- ordered In2STe1.5Se0.5 (space group #1), biaxially strained by +1% in the (010) plane: GLLB-SC calculated band gap 2.03 eV
- ZnAlCu2Mg8 (space group #89): SevenNet-l3i5 (machine-learned potential) lowest zone-centre optic mode frequency (negative when imaginary) 91.09 cm⁻¹